Compound	Space group	Case	Functional	Remark	Result
trigonal tellurium	-	uniaxially strained by +1.2% along [1-100]	DFT-PBEsol	-	energy relative to the unstrained cell 0.321 meV/atom; uniaxial stress, positive in tension 0.370 GPa
WMoO6	P4cc	+1% biaxial strain in the (001) plane, other dimensions held	SevenNet-0 (machine-learned potential)	doubtful	energy relative to the unstrained cell 0.967 meV/atom; mean in-plane stress, positive in tension 1.898 GPa
BaSrZr2O6	Amm2	+1% uniaxial strain along [001], other dimensions held	rigid-ion Morse (force field)	doubtful	energy relative to the unstrained cell 1.388 meV/atom; uniaxial stress, positive in tension 3.011 GPa
ordered In₀.₂₅Ga₀.₂₅Al₀.₅P	R3m	+1.5% axial strain along [0001] at fixed cross-section	GFN1-xTB (tight binding)	-	energy relative to the unstrained cell 2.089 meV/atom; uniaxial stress, positive in tension 1.940 GPa
CoCu₃	Pmmm	+3% equibiaxial strain in (001)	SevenNet-l3i5 (machine-learned potential)	-	energy relative to the unstrained cell 19.90 meV/atom; mean in-plane stress, positive in tension 8.938 GPa
In6GaPAs6	Imm2	+3.6% shear strain between [010] and [001]	DFT-PBE	-	energy relative to the unstrained cell 4.025 meV/atom; shear stress 1.272 GPa
CoNbS₄	-	freestanding sheet, εxx = +1.5%, other strain components zero, x ∥ shortest lattice vector	DFT-PBE	-	energy relative to the unstrained cell 1.815 meV/atom; uniaxial stress, positive in tension 1.449 N/m
scandium aluminate	R32	uniaxially strained by +1.2% along [0001]	DFT-PBE	-	energy relative to the unstrained cell 1.127 meV/atom; uniaxial stress, positive in tension 3.101 GPa
Li₅AgCl₆	C2/m	(010)-plane biaxial strain: +2%, cell clamped out of plane	DFT (LDA)	-	energy relative to the unstrained cell 3.508 meV/atom; mean in-plane stress, positive in tension 1.875 GPa
β′-AgZn	-	(001)-plane biaxial strain: -2.25%, cell clamped out of plane	DFT-PBEsol	doubtful	energy relative to the unstrained cell 15.36 meV/atom
YAg₄In	F-43m	-1.5% equibiaxial strain in (001)	DFT (LDA)	-	energy relative to the unstrained cell 4.196 meV/atom; mean in-plane stress, positive in tension -2.434 GPa
ordered Ge₀.₃Si₀.₇	Imm2	(001)-plane biaxial strain: +1.6%, cell clamped out of plane	Tersoff (force field)	-	energy relative to the unstrained cell 6.648 meV/atom; mean in-plane stress, positive in tension 3.101 GPa